Q: What does r²SCAN+rVV10 give for a Li_Ni center in AuHfNi4 [F-43m, no. 216] (1 of 16 replaced)?
A: The energy of substitution is 0.58 eV.

Task: estimate the DFT-HSE06 result for a Br_S center (next to 1 Hf, 1 Sn and 1 Zr) in HfS8Sn2Zr [C2/m, no. 12] (1 of 32 replaced).
Answer: energy of substitution -0.42 eV

Task: estimate the DFT-HSE06 result for a Sb_Te center (next to 2 Cd and 2 Zn) in CdSe2Te2Zn3 [Amm2, no. 38] (1 of 8 replaced).
Answer: energy of substitution 1.79 eV

Q: What does DFT (LDA) give for a La_Y center in AlGeY [I4/mmm, no. 139] (1 of 10 replaced) (remark: doubtful: it includes the strain energy of another functional's geometry)?
A: The energy of substitution is 0.35 eV.

Q: What does DFT-r2SCAN give for a Sb_Sn center in SnTi2 [Cmcm, no. 63] (1 of 12 replaced)?
A: The energy of substitution is -0.39 eV.

Task: estimate the PET-OMat-S (machine-learned potential) result for a Mn_Ru center in L21 GaRu2V (1 of 16 replaced).
Answer: energy of substitution 0.45 eV

Q: What does DFT-PBEsol give for an As_S center in zinc-blende cadmium sulphide [F-43m, no. 216] (1 of 16 replaced)?
A: The energy of substitution is 2.37 eV.

Q: What does DFT-r2SCAN give for I substituting for S (site 1 of 6) in Na2In2SiS6 [Cc] (1 in 24)?
A: The energy of substitution is 1.55 eV.

Q: What does PET-OMat-S (machine-learned potential) give for a Sn_As center in ordered InP0.75As0.25 [Pmm2, no. 25] (1 of 4 replaced)?
A: The energy of substitution is 1.42 eV.

Q: What does DFT-PBEsol give for a Ge_C center (site 1 of 6) in C6Nb2Si3W [P3m1, no. 156] (1 of 24 replaced)?
A: The energy of substitution is 3.10 eV.

Q: What does optB86b-vdW give for an In_Bi center (6-fold site) in laitakarite (Bi4Se3) (1 of 16 replaced) (remark: doubtful: it includes the strain energy of another functional's geometry)?
A: The energy of substitution is -0.03 eV.

Q: What does PET-OMAD-S (machine-learned potential) give for a Si_Ru center in L12 NbRu3 (1 of 24 replaced)?
A: The energy of substitution is -1.56 eV.